Simulation summary

Calculations on the reaction [C7H5O2]* + HfCl4 → Cl* + [C7H5O2]HfCl3* at a full inhibitor layer of benzoic acid (bound by PhCOOH + OH* → C7H5O2* + H2O; 5.0 per nm²) on OH-terminated amorphous HfO2 (6.7 OH nm⁻²) (in-plane cell area 1.19 nm²) with HSE06-D3(BJ)//r2SCAN+rVV10 (remark: not checked against measurements; from a constrained structure, not a true saddle; one patch of a glass that a learned potential made) yield a transition-state energy (relative to the separated reactants) of 3.05 eV and an activation barrier (from the adsorbed state) of 3.59 eV.

Calculations on the reaction Mo(cht)(CO)3 → Mo(cht)(CO)2* + CO (Mo(cht)(CO)3 = tricarbonyl(cycloheptatriene)molybdenum) on hydroxylated ZrO2(-111) in the monoclinic phase, with 4.5 bridging OH/nm² (in-plane cell area 1.33 nm²) with rev-vdW-DF2//r2SCAN+rVV10 (remark: r2SCAN+rVV10 missed its lab check on barriers; the saddle may be that of another motion) yield a transition-state energy (relative to the separated reactants) of 1.09 eV.

With rev-vdW-DF2//r2SCAN+rVV10, we obtain for the reaction MoO2Cl2 → MoO2Cl* + Cl* at a full inhibitor layer of 3-hexyne (bound by hexyne + H* → C6H11*; 2.8 per nm²) on OH-covered wurtzite CoO(0001) (5.7 bridging OH/nm²) as a model for the native oxide on Co (in-plane cell area 1.40 nm²) (remark: not checked against measurements; from a constrained structure, not a true saddle; the top may be a constrained point on the way into the layer; this method nearly closes the oxide's gap) a transition-state energy (relative to the separated reactants) of 0.94 eV and a shift of the transition-state energy by the inhibitor (inhibited less uninhibited surface, each at its best site) of 3.01 eV.

With HSE06-D3(BJ)//r2SCAN+rVV10, we obtain for the reaction O-[C3H9Si]* + Mn(iPr-amd)2 → O-Mn(iPr-amd)* + [C3H9Si]iPr-amd (Mn(iPr-amd)2 = bis(N,N'-diisopropylacetamidinato)manganese) at a full inhibitor layer of (dimethylamino)trimethylsilane (bound by SiMe3(NMe2) + H* → SiC3H9* + C2H7N; 0.7 per nm²) on model SiOCH: methylated a-SiO2, 2.8 Si-CH3 nm⁻², 1.4 OH nm⁻² (in-plane cell area 1.45 nm²) (remark: not checked against measurements; one patch of a glass that a learned potential made; the slab may have a lower form) a transition-state energy (relative to the separated reactants) of 1.14 eV, an activation barrier (from the adsorbed state) of 2.25 eV, a reaction energy (from the separated reactants to the adsorbed products) of -0.24 eV and a reaction energy (from the separated reactants to the separated products) of 1.17 eV.

With r2SCAN+rVV10, we obtain for the reaction Ru(EtCp)2 → C14H17Ru* + H* (by C-H scission; Ru(EtCp)2 = bis(ethylcyclopentadienyl)ruthenium) at a full inhibitor layer of phenol (bound by phenol → C6H5O* + ½ H2; 2.5 per nm²) on bare Ru(0001) (1.57 nm² cell) (remark: not checked against measurements; the inhibitors move aside, over an unknown barrier) a transition-state energy (relative to the separated reactants) of 1.79 eV, an activation barrier (from the adsorbed state) of 2.75 eV, a shift of the transition-state energy by the inhibitor (inhibited less uninhibited surface, each at its best site) of 4.08 eV and a reaction energy (from the separated reactants to the adsorbed products) of 0.94 eV.

Calculations on the reaction Hf(MeCp)2Me2 → Hf(MeCp)2Me* + Me* (Hf(MeCp)2Me2 = dimethylbis(methylcyclopentadienyl)hafnium) at a full inhibitor layer of butanethiol (bound by BuSH → C4H9S* + ½ H2; 6.1 per nm²), less one molecule per cell, on clean Cu(111) (in-plane cell area 1.48 nm²) with optB88-vdW//r2SCAN+rVV10 (remark: not checked against measurements; a higher saddle may lie on the way; a surface atom is drawn up, over an unknown barrier; from a constrained structure, not a true saddle; its electronic state is in doubt; the inhibitors move aside, over an unknown barrier) yield a transition-state energy (relative to the separated reactants) of 2.23 eV, an activation barrier (from the adsorbed state) of 3.15 eV and a shift of the transition-state energy by the inhibitor (inhibited less uninhibited surface, each at its best site) of 2.33 eV.

Calculations on the reaction [C4H9O3P]H* + HfCl4 → [C4H9O3P]HfCl3* + HCl at a full inhibitor layer of butylphosphonic acid (bound by BuPO3H2 + OH* → PC4H10O3* + H2O; 1.4 per nm²) on W native oxide, modeled as a-WO3 with 4.1 OH/nm² (in-plane cell area 1.46 nm²) with r2SCAN+rVV10 (remark: not checked against measurements; an unconfirmed saddle; one patch of a glass that a learned potential made) yield a transition-state energy (relative to the separated reactants) of -0.72 eV and an activation barrier (from the adsorbed state) of 0.49 eV.

Calculations on the reaction [C6H6N]* + Ru(tmm)(CO)3 → [C6H6N]Ru(tmm)(CO)2* + CO (Ru(tmm)(CO)3 = tricarbonyl(trimethylenemethane)ruthenium) at a full inhibitor layer of aniline (bound by aniline → C6H6N* + H*; 3.6 per nm²) on bare CoSi2(111), ending in a Si-Co-Si trilayer (1.10 nm² cell) with rev-vdW-DF2//r2SCAN+rVV10 (remark: not checked against measurements; from a constrained structure, not a true saddle) yield a transition-state energy (relative to the separated reactants) of 4.79 eV and an activation barrier (from the adsorbed state) of 5.31 eV.

Calculations on the reaction Ru(cymene)(chd) → Ru(chd)* + cymene* (Ru(cymene)(chd) = (1,3-cyclohexadiene)(p-cymene)ruthenium) on clean Pt(111) (in-plane cell area 1.07 nm²) with optB88-vdW//r2SCAN+rVV10 (remark: r2SCAN+rVV10 missed its lab check on barriers; from a constrained structure, not a true saddle; its electronic state is in doubt) yield a transition-state energy (relative to the separated reactants) of -2.45 eV.

Calculations on the reaction C3H7O* + H2O → iPrOH + OH* at a full inhibitor layer of isopropanol (bound by iPrOH → C3H7O* + ½ H2; 4.0 per nm²) on bare W(110) (1.48 nm² cell) with RPBE//r2SCAN+rVV10 (remark: r2SCAN+rVV10 missed its lab check on layers' densities and losses; the top comes before the co-reactant splits) yield a transition-state energy (relative to the separated reactants) of 0.25 eV.

With optB88-vdW//r2SCAN+rVV10, we obtain for the reaction Ge-H* + RuO4 → Ge-(RuO4·H)* on germanium (100) surface, 2×1 dimer reconstruction, with one hydrogen atom on each dimer atom (in-plane cell area 1.28 nm²) (remark: r2SCAN+rVV10 missed its lab check on barriers; a lower path may exist; the path was followed in a higher electronic state) a transition-state energy (relative to the separated reactants) of -0.50 eV.

With optB88-vdW//r2SCAN+rVV10, we obtain for the reaction O-H* + HfCl4 → O-HfCl3* + HCl on GaN(0001), with OH on three in four of the top Ga atoms and H2O on the rest (1.05 nm² cell) (remark: r2SCAN+rVV10 missed its lab check on barriers; a lower path may exist; other bonds change too; the polar slab has an unscreened field; the slab has a lower form) a transition-state energy (relative to the separated reactants) of -1.59 eV and a largest barrier from a minimum on the path itself of 0.42 eV.